Simulation summary

With r²SCAN, we obtain for dilute-limit Sn incorporation in monoclinic hafnium titanium carbide (HfTi5C5) [No. 12] a solution energy of Sn of 3.01 eV, a solution energy of Sn referenced to its chemical potential at saturation of 3.78 eV and a change in supercell volume due to one Sn atom of 4.3 Å³.

Calculations on interstitial Cu in orthorhombic SnAg2Te2S [No. 36] with r2SCAN+rVV10, against HSE06's band edges yield an E_C − E_D of 0.04 eV, an acceptor level above the VBM of 0.56 eV and a min(E_T − E_V, E_C − E_T) for the deepest defect level of 0.04 eV.

With r²SCAN, we obtain for the neutral Se vacancy in tetragonal In2TeSe2 [No. 109] (μ_Se at the Se-rich limit) a formation enthalpy of 2.00 eV.

With HSE, we obtain for orthorhombic Er2CN3Br [No. 65] (remark: 4f levels left out) a calculated direct band gap of 3.72 eV and a bandgap calculated with spin–orbit coupling (SOC) of 2.88 eV.

Calculations on M'-type terbium orthotantalate with r²SCAN yield an electron polaron level below the CBM of 1.33 eV and a self-trapping energy E_ST for electrons of 0.48 eV.

Calculations on orthorhombic intermetallic SrZn5 [No. 62] with r²SCAN (remark: another defect is cheaper) yield a minimum site-exchange energy of two unlike atoms of 3.37 eV.

With HSE06+D3, we obtain for trigonal InGeTe3 [No. 162] a calculated energy band gap of 0.67 eV.

Calculations on a (1 0 0) slab of tetragonal Al2SiTe [No. 122] with r2SCAN+rVV10 yield a surface energy per unit area of 0.91 J/m^2.